We ran r²SCAN on a Ra2GeO4(001) slab [#62] and found that its IP is 3.99 eV.

When the (112) surface of BiGeO4 [I41/a] is calculated with r²SCAN+rVV10, the IP is 6.43 eV.

When a CaTl2S2(0001) slab [#166] is calculated with r²SCAN+rVV10, the IP is 4.42 eV.

We ran r²SCAN on the (11-20) surface of NaGa4N4H [P3m1] and found that its IP is 3.98 eV.